DFT results

## BaGa2O4 [Cc], T = 300 K
r2SCAN meta-GGA results
3rd-order/2nd-order force ratio in percent for thermal displacements with classical statistics: 17
four-phonon scattering as a percentage of all scattering of heat-carrying phonons: 12
coherence contribution to lattice thermal conductivity in percent: 7

## MgCrSe2 [P4/mmm], T = 300 K
r2SCAN meta-GGA results
3rd-order/2nd-order force ratio in percent for thermal displacements with classical statistics: 21
four-phonon scattering as a percentage of all scattering of heat-carrying phonons: 14
coherence contribution to lattice thermal conductivity in percent: 2

## KMnAs [P4/nmm], T = 300 K
r2SCAN+rVV10 results
3rd-order/2nd-order force ratio in percent for thermal displacements with classical statistics: 22
four-phonon scattering as a percentage of all scattering of heat-carrying phonons: 9
coherence contribution to lattice thermal conductivity in percent: 1

## Y4Zr3O12 [P1], T = 600 K
r2SCAN meta-GGA results
3rd-order/2nd-order force ratio in percent for thermal displacements with classical statistics: 19
four-phonon scattering as a percentage of all scattering of heat-carrying phonons: 21
coherence contribution to lattice thermal conductivity in percent: 47

## cubic BaCl2, T = 300 K
r2SCAN+rVV10 results
3rd-order/2nd-order force ratio in percent for thermal displacements with classical statistics: 24
four-phonon scattering as a percentage of all scattering of heat-carrying phonons: 10
coherence contribution to lattice thermal conductivity in percent: 3

## KSbO3 [Fd-3m], T = 600 K
r2SCAN meta-GGA results
3rd-order/2nd-order force ratio in percent for thermal displacements with classical statistics: 21
four-phonon scattering as a percentage of all scattering of heat-carrying phonons: 20
coherence contribution to lattice thermal conductivity in percent: 28

## CaLa2Se4 [I-42d], at 300 K
r2SCAN+rVV10 results
3rd-order/2nd-order force ratio in percent for thermal displacements with classical statistics: 16
four-phonon scattering as a percentage of all scattering of heat-carrying phonons: 9
coherence contribution to lattice thermal conductivity in percent: 15

## Na2NiO2 [Cmc21], T = 600 K
r2SCAN+U results
3rd-order/2nd-order force ratio in percent for thermal displacements with classical statistics: 26
four-phonon scattering as a percentage of all scattering of heat-carrying phonons: 23
coherence contribution to lattice thermal conductivity in percent: 12